Calculated properties

formula, case, theory, remark, surface energy [J/m²]
(0001) surface of layered hexagonal (P63/mmc) GaN, "bare, most favorable termination located", r2SCAN+rVV10, not checked against measurements, 0.64
(110) surface of α-PbO2-type (Pbcn) GeO2, "Δμ_H2O = -1.0 eV relative to a free H2O molecule at 0 K, lowest-energy termination found", r2SCAN+rVV10, this method missed its lab check, 0.66